First-principles data

| Compound | System | Functional | Remark | Result |
|---|---|---|---|---|
| Ga-substituted Al0.75Sc0.25N in the layered hexagonal phase, kept flat, with Ga at 16.7% cation-site occupancy | epitaxially strained to the (0001) plane of the wurtzite phase at +2% biaxial strain, single Al28Sc12Ga8N48 SQS | r²SCAN+rVV10 | - | mean Bader charge of Al 2.52 e; mean Bader charge of Ga 1.71 e; mean Bader charge of Sc 1.87 e; mean Bader charge of N -2.22 e |
| wurtzite Al0.75Sc0.25N with Zn on 2.08% of the cation sites and Zr on 2.08% of the cation sites | stress-free, one quasi-random Al34Sc12ZrZnN48 cell | r²SCAN+rVV10 | - | mean Bader charge of Al 2.49 e; mean Bader charge of Sc 1.89 e; mean Bader charge of Zn 1.08 e; mean Bader charge of Zr 2.32 e; mean Bader charge of N -2.31 e |
| layered hexagonal (held flat) Al0.75Sc0.25N with La on 8.33% of the cation sites | clamped to the wurtzite phase's (0001) plane at +3% biaxial strain, one quasi-random Al32Sc12La4N48 cell | r²SCAN+rVV10 | - | mean Bader charge of Al 2.50 e; mean Bader charge of La 1.75 e; mean Bader charge of Sc 1.87 e; mean Bader charge of N -2.28 e |
| AlN (wurtzite), Zn content 16.7% and Zr content 16.7% of cation sites | (0001)-oriented film at 0% biaxial strain, single Al32Zn8Zr8N48 special quasirandom structure | r²SCAN+rVV10 | - | mean Bader charge of Al 2.49 e; mean Bader charge of Zn 1.09 e; mean Bader charge of Zr 2.29 e; mean Bader charge of N -2.23 e |
| layered hexagonal (held flat) AlN with B on 16.7% of the cation sites | clamped to the wurtzite phase's (0001) plane at +1% biaxial strain, one quasi-random Al40B8N48 cell | r²SCAN+rVV10 | - | mean Bader charge of Al 2.52 e; mean Bader charge of B 2.27 e; mean Bader charge of N -2.47 e |
| wurtzite AlN with Lu on 16.7% of the cation sites | (0001) film at -2% biaxial strain, one quasi-random Al40Lu8N48 cell | r²SCAN+rVV10 | - | mean Bader charge of Al 2.50 e; mean Bader charge of Lu 1.92 e; mean Bader charge of N -2.40 e |
| AlN (wurtzite), Zn content 16.7% and Ti content 16.7% of cation sites | (0001)-oriented film at +2% biaxial strain, single Al32Zn8Ti8N48 special quasirandom structure | r²SCAN+rVV10 | - | mean Bader charge of Al 2.50 e; mean Bader charge of Zn 1.11 e; mean Bader charge of Ti 2.05 e; mean Bader charge of N -2.19 e |
| sphalerite-type AlN with Mg and Ti occupying 4.17% and 4.17% of the cation sublattice, respectively | relaxed lattice parameters and positions (zero stress), one Al44Mg2Ti2N48 SQS, no configurational averaging | r²SCAN+rVV10 | - | mean Bader charge of Al 2.49 e; mean Bader charge of Ti 2.03 e; mean Bader charge of Mg 1.69 e; mean Bader charge of N -2.44 e |
| layered hexagonal (held flat) AlN with Ga on 8.33% of the cation sites | stress-free, one quasi-random Al44Ga4N48 cell | r²SCAN+rVV10 | - | mean Bader charge of Al 2.53 e; mean Bader charge of Ga 1.74 e; mean Bader charge of N -2.46 e |
| antipolar Pbca phase of Hf0.5Zr0.5O2 with Al substituted on 6.25% of the cation sites and 1.56% of the O sites vacant for charge compensation | epitaxially strained to the (111) plane of the polar phase at 0% biaxial strain, in its own lowest-energy orientation, single Hf15Zr15Al2O63 SQS | r²SCAN+rVV10 | - | mean Bader charge of Al 2.59 e; mean Bader charge of Hf 2.73 e; mean Bader charge of Zr 2.68 e; mean Bader charge of O -1.37 e |
| halite-structured AlN with a cation-site Be occupancy of 8.33% and an anion-site O occupancy of 8.33% | relaxed lattice parameters and positions (zero stress), one Al44Be4N44O4 SQS, no configurational averaging | r²SCAN+rVV10 | - | mean Bader charge of Al 2.55 e; mean Bader charge of Be 1.75 e; mean Bader charge of N -2.55 e; mean Bader charge of O -1.78 e |
| AlN (wurtzite), Zn content 16.7% and Si content 16.7% of cation sites | (0001)-oriented film at 0% biaxial strain, single Al32Zn8Si8N48 special quasirandom structure | r²SCAN+rVV10 | - | mean Bader charge of Al 2.50 e; mean Bader charge of Zn 1.11 e; mean Bader charge of Si 3.15 e; mean Bader charge of N -2.38 e |
| AlN (wurtzite), Mg content 16.7% and Si content 16.7% of cation sites | (0001)-oriented film at +3% biaxial strain, single Al32Mg8Si8N48 special quasirandom structure | r²SCAN+rVV10 | - | mean Bader charge of Al 2.49 e; mean Bader charge of Mg 1.70 e; mean Bader charge of Si 3.12 e; mean Bader charge of N -2.47 e |
| m-phase Hf0.5Zr0.5O2 (P21/c) containing aluminum at 12.5% and niobium at 12.5% of all cations | relaxed lattice parameters and positions (zero stress), one Hf12Zr12Al4Nb4O64 SQS, no configurational averaging | r²SCAN+rVV10 | - | mean Bader charge of Al 2.60 e; mean Bader charge of Hf 2.72 e; mean Bader charge of Zr 2.68 e; mean Bader charge of Nb 2.87 e; mean Bader charge of O -1.35 e |
| wurtzite Al0.67Sc0.33N:Ca (6.25% of cation sites) with compensating N vacancies (2.08% of N sites) | relaxed lattice parameters and positions (zero stress), one Al29Sc16Ca3N47 SQS, no configurational averaging | r²SCAN+rVV10 | - | mean Bader charge of Al 2.49 e; mean Bader charge of Sc 1.87 e; mean Bader charge of Ca 1.43 e; mean Bader charge of N -2.26 e |
| Be-doped Al0.67Sc0.33N in the planar-constrained layered hexagonal phase (6.25% cation substitution, compensating vacancies at 2.08% of N sites) | relaxed lattice parameters and positions (zero stress), one Al29Sc16Be3N47 SQS, no configurational averaging | r²SCAN+rVV10 | - | mean Bader charge of Al 2.51 e; mean Bader charge of Sc 1.87 e; mean Bader charge of Be 1.73 e; mean Bader charge of N -2.29 e |
| magnesium and tin co-doped AlN, hexagonal BN-like polymorph with planarity enforced, 4.17% and 4.17% of cation sites respectively | relaxed lattice parameters and positions (zero stress), one Al44Mg2Sn2N48 SQS, no configurational averaging | r²SCAN+rVV10 | - | mean Bader charge of Al 2.53 e; mean Bader charge of Mg 1.71 e; mean Bader charge of Sn 2.20 e; mean Bader charge of N -2.48 e |
| hafnium-doped, cation-deficient Al0.75Sc0.25N, hexagonal BN-like polymorph with planarity enforced, 12.5% dopant and 4.17% compensating vacancies on cation sites | relaxed lattice parameters and positions (zero stress), one Al28Sc12Hf6N48 SQS, no configurational averaging | r²SCAN+rVV10 | - | mean Bader charge of Al 2.51 e; mean Bader charge of Hf 2.35 e; mean Bader charge of Sc 1.89 e; mean Bader charge of N -2.23 e |
| tetragonal (P42/nmc) HfO2 with Al on 3.12% of the cation sites and F on 1.56% of the anion sites | stress-free, one quasi-random Hf31AlO63F cell | r²SCAN+rVV10 | the tetragonal cell is distorted, and is tetragonal only on average | mean Bader charge of Al 2.60 e; mean Bader charge of Hf 2.73 e; mean Bader charge of O -1.37 e; mean Bader charge of F -0.88 e |
| wurtzite AlN alloyed with Y at 16.7% of the cation sites | (0001)-oriented film at +2% biaxial strain, single Al40Y8N48 special quasirandom structure | r²SCAN+rVV10 | - | mean Bader charge of Al 2.49 e; mean Bader charge of Y 1.99 e; mean Bader charge of N -2.40 e |
| magnesium and titanium co-doped Al0.67Sc0.33N, hexagonal BN-like polymorph with planarity enforced, 2.08% and 2.08% of cation sites respectively | relaxed lattice parameters and positions (zero stress), one Al30Sc16TiMgN48 SQS, no configurational averaging | r²SCAN+rVV10 | - | mean Bader charge of Al 2.51 e; mean Bader charge of Sc 1.88 e; mean Bader charge of Mg 1.70 e; mean Bader charge of Ti 2.07 e; mean Bader charge of N -2.27 e |
| rock salt Al0.75Sc0.25N with Zn on 2.08% of the cation sites and O on 2.08% of the anion sites | stress-free, one quasi-random Al35Sc12ZnN47O cell | r²SCAN+rVV10 | - | mean Bader charge of Al 2.53 e; mean Bader charge of Sc 1.90 e; mean Bader charge of Zn 1.19 e; mean Bader charge of N -2.36 e; mean Bader charge of O -1.54 e |
| AlN (wurtzite), B content 16.7% and Gd content 16.7% of cation sites | relaxed lattice parameters and positions (zero stress), one Al32B8Gd8N48 SQS, no configurational averaging | r²SCAN+rVV10 | - | mean Bader charge of Al 2.49 e; mean Bader charge of B 2.25 e; mean Bader charge of Gd 1.89 e; mean Bader charge of N -2.35 e |
| antipolar orthorhombic (Pbca) Hf0.5Zr0.5O2 with Al on 3.12% of the cation sites, Ga on 3.12% of the cation sites and compensating vacancies on 1.56% of the O sites | stress-free, one quasi-random Hf15Zr15AlGaO63 cell | r²SCAN+rVV10 | - | mean Bader charge of Al 2.59 e; mean Bader charge of Hf 2.73 e; mean Bader charge of Zr 2.68 e; mean Bader charge of Ga 2.00 e; mean Bader charge of O -1.36 e |
| B-substituted AlN in the layered hexagonal phase, kept flat, with B at 8.33% cation-site occupancy | epitaxially strained to the (0001) plane of the wurtzite phase at -2% biaxial strain, single Al44B4N48 SQS | r²SCAN+rVV10 | - | mean Bader charge of Al 2.52 e; mean Bader charge of B 2.32 e; mean Bader charge of N -2.50 e |
| Al,Ge-codoped polar orthorhombic (Pca2_1) ZrO2 with Al on 6.25% and Ge on 3.12% of the cation sites and compensating vacancies on 1.56% of the O sites | relaxed lattice parameters and positions (zero stress), one Zr29Al2GeO63 SQS, no configurational averaging | r²SCAN+rVV10 | the polar phase is strongly distorted | mean Bader charge of Al 2.59 e; mean Bader charge of Zr 2.69 e; mean Bader charge of Ge 2.56 e; mean Bader charge of O -1.36 e |
| Sc-substituted AlN in the layered hexagonal phase, kept flat, with Sc at 25% cation-site occupancy | relaxed lattice parameters and positions (zero stress), one Al36Sc12N48 SQS, no configurational averaging | r²SCAN+rVV10 | - | mean Bader charge of Al 2.52 e; mean Bader charge of Sc 1.88 e; mean Bader charge of N -2.36 e |
| wurtzite Al0.67Sc0.33N alloyed with Ga at 16.7% of the cation sites | (0001)-oriented film at +3% biaxial strain, single Al24Sc16Ga8N48 special quasirandom structure | r²SCAN+rVV10 | - | mean Bader charge of Al 2.49 e; mean Bader charge of Sc 1.90 e; mean Bader charge of Ga 1.63 e; mean Bader charge of N -2.15 e |
| w-AlN with 8.33% Y on the cation sublattice, ordered as complete columns parallel to c | no applied stress or strain, modeled with an Al44Y4N48 cell | r²SCAN+rVV10 | - | mean Bader charge of Al 2.50 e; mean Bader charge of Y 2.00 e; mean Bader charge of N -2.45 e |
| polar orthorhombic (Pca21) HfO2 with Al on 6.25% of the cation sites and Nb on 6.25% of the cation sites | stress-free, one quasi-random Hf28Al2Nb2O64 cell | r²SCAN+rVV10 | - | mean Bader charge of Al 2.60 e; mean Bader charge of Hf 2.73 e; mean Bader charge of Nb 2.88 e; mean Bader charge of O -1.36 e |
| wurtzite AlN with In on 33.3% of the cation sites | (0001) film at -1% biaxial strain, one quasi-random Al32In16N48 cell | r²SCAN+rVV10 | - | mean Bader charge of Al 2.50 e; mean Bader charge of In 1.55 e; mean Bader charge of N -2.18 e |
| vacancy-compensated Mg-substituted B1-Al0.67Sc0.33N (dopant cation fraction 12.5%, 4.17% of N sites empty) | relaxed lattice parameters and positions (zero stress), one Al26Sc16Mg6N46 SQS, no configurational averaging | r²SCAN+rVV10 | - | mean Bader charge of Al 2.51 e; mean Bader charge of Sc 1.89 e; mean Bader charge of Mg 1.70 e; mean Bader charge of N -2.29 e |